Calculated properties

Q: What does r²SCAN+U give for Cu32Cd15FeO64 (space group I-4)?
A: The density is 6.73 g/cm³, the energy above competing phases is 11 meV/atom and the states at Fermi level is 0.08 per eV per atom.

Q: What does r²SCAN+U give for orthorhombic YFeO3 (space group Pnma)?
A: The density is 5.67 g/cm³ and the energy above competing phases is -12 meV/atom.
Experimentally, it has a density of 5.667 g/cm³ (perovskite, from unit-cell volume).

Task: estimate the r²SCAN result for LaIr2GaSi (space group P4/nmm).
Answer: density 11.38 g/cm³, energy above competing phases -36 meV/atom, cohesive energy 6.15 eV/atom and states at Fermi level 0.62 per eV per atom

Q: What does r²SCAN give for BaPt2Al (space group P6_3/mmc)?
A: The density is 9.74 g/cm³, the energy above competing phases is 50 meV/atom, the cohesive energy is 5.20 eV/atom and the states at Fermi level is 0.40 per eV per atom.

Q: What does r²SCAN give for barium magnesium fluoride (space group Cmcm)?
A: The density is 4.65 g/cm³, the energy above competing phases is 12 meV/atom and the cohesive energy is 5.21 eV/atom.
As measured, BaMgF4 (Cmc21) has a density of 4.5 g/cm³.

Task: estimate the r²SCAN+rVV10 result for CuC6O4N6H4 (space group P2_1/c).
Answer: density 2.30 g/cm³, energy above competing phases 189 meV/atom and cohesive energy 5.11 eV/atom

Q: What does r²SCAN give for Li18AuTa17O36 (space group P3m1)?
A: The density is 9.53 g/cm³, the energy above competing phases is 86 meV/atom and the cohesive energy is 6.24 eV/atom.

Q: What does r²SCAN+U give for NiTi2O5 (space group Cmcm)?
A: The density is 4.29 g/cm³ and the energy above competing phases is 34 meV/atom.

Q: What does r²SCAN give for A15 V3Sb (space group Pm-3n)?
A: The density is 7.73 g/cm³, the energy above competing phases is -70 meV/atom, the cohesive energy is 4.42 eV/atom and the states at Fermi level is 0.42 per eV per atom.

Task: estimate the r²SCAN result for Mg16CuC24 (space group C2) (no spin).
Answer: density 2.72 g/cm³, cohesive energy 5.01 eV/atom and states at Fermi level 0.148 per eV per atom

Task: estimate the r²SCAN+rVV10 result for ScSnO2 (space group R-3m).
Answer: density 5.51 g/cm³, energy above competing phases 115 meV/atom, cohesive energy 6.04 eV/atom and states at Fermi level 0.11 per eV per atom

Q: What does r²SCAN give for thallium pentaphosphide (space group Pmc2_1)?
A: The density is 4.18 g/cm³, the energy above competing phases is -13 meV/atom and the cohesive energy is 3.24 eV/atom.

Q: What does r²SCAN+rVV10 give for B-tantala (space group C2/c)?
A: The density is 8.87 g/cm³, the energy above competing phases is -132 meV/atom and the cohesive energy is 7.55 eV/atom.
Experiment gives Ta2O5 (rhombic) a density of 8.2 g/cm³ and a cohesive energy of 7.1745 eV per atom (0 K).

Task: estimate the r²SCAN+U result for Gd7Ti8O26 (space group P1).
Answer: density 5.90 g/cm³ and energy above competing phases 74 meV/atom

Task: estimate the r²SCAN result for maleevite (BaSi2B2O8).
Answer: density 3.75 g/cm³, energy above competing phases -14 meV/atom and cohesive energy 6.57 eV/atom

Task: estimate the r²SCAN result for HfNiSi2 (space group P4/nmm).
Answer: density 8.25 g/cm³, energy above competing phases 89 meV/atom, cohesive energy 5.71 eV/atom and states at Fermi level 0.52 per eV per atom

Q: What does r²SCAN+rVV10 give for Ba2Hf7O16 (space group R-3)?
A: The density is 9.22 g/cm³, the energy above competing phases is 49 meV/atom and the cohesive energy is 7.63 eV/atom.

Task: estimate the r²SCAN+U result for HfTi2O6 (space group C2/m).
Answer: density 5.93 g/cm³ and energy above competing phases 64 meV/atom

Task: estimate the r²SCAN result for DyCd5 (space group Cmmm).
Answer: density 8.86 g/cm³, energy above competing phases 26 meV/atom and states at Fermi level 0.41 per eV per atom

Task: estimate the r²SCAN+rVV10 result for cadmium metatantalate (space group Pbcn).
Answer: density 8.54 g/cm³, energy above competing phases -15 meV/atom and cohesive energy 6.69 eV/atom

Task: estimate the r²SCAN result for Er2Pd3In (space group P-3m1).
Answer: density 10.97 g/cm³, energy above competing phases 32 meV/atom and states at Fermi level 0.47 per eV per atom

Task: estimate the r²SCAN result for LaRhGa3 (space group Cmcm).
Answer: density 7.70 g/cm³, energy above competing phases -19 meV/atom, cohesive energy 4.40 eV/atom and states at Fermi level 0.32 per eV per atom

Q: What does r²SCAN+rVV10 give for Na12Cd7In (space group Cm)?
A: The density is 3.43 g/cm³, the energy above competing phases is 35 meV/atom, the cohesive energy is 1.33 eV/atom and the states at Fermi level is 0.40 per eV per atom.

Task: estimate the r²SCAN result for Zr9SnO20 (space group C2/m).
Answer: density 5.45 g/cm³, energy above competing phases 63 meV/atom and cohesive energy 7.20 eV/atom

Task: estimate the r²SCAN result for ordered Mg0.5Hg0.5O (space group R-3m).
Answer: density 8.00 g/cm³, energy above competing phases -2 meV/atom and cohesive energy 3.65 eV/atom

Task: estimate the r²SCAN+U result for Sc7Cr8RhTe8O48 (space group P-1).
Answer: density 5.44 g/cm³ and energy above competing phases 30 meV/atom

Task: estimate the r²SCAN result for Cu3GeS4 (space group I-42m).
Answer: density 4.53 g/cm³, energy above competing phases -17 meV/atom, cohesive energy 3.85 eV/atom and states at Fermi level 0.59 per eV per atom

Task: estimate the vdW-DF-cx result for CaBi2Te4 (space group R-3m).
Answer: density 6.87 g/cm³ and energy above competing phases 23 meV/atom

Task: estimate the r²SCAN result for TmWC2 (space group Pnma).
Answer: density 12.43 g/cm³, energy above competing phases -6 meV/atom and states at Fermi level 0.28 per eV per atom

Task: estimate the r²SCAN result for TiMo2Si6 (space group C222).
Answer: density 5.58 g/cm³, energy above competing phases 26 meV/atom, cohesive energy 5.35 eV/atom and states at Fermi level 0.33 per eV per atom

Task: estimate the r²SCAN result for NbPd6Al (space group P4/mmm).
Answer: density 10.58 g/cm³, energy above competing phases 0 meV/atom, cohesive energy 4.88 eV/atom and states at Fermi level 0.20 per eV per atom

Task: estimate the r²SCAN result for BaCu2Sb2 (space group I4/mmm).
Answer: density 7.10 g/cm³, energy above competing phases 9 meV/atom, cohesive energy 3.52 eV/atom and states at Fermi level 0.23 per eV per atom